{"compound": "SrCl2", "space_group": "Pnnm", "system": "(100) surface, 13.2 Å film", "method": "r2SCAN+D3(BJ)-ATM", "valence band maximum below the vacuum level [eV]": 7.76}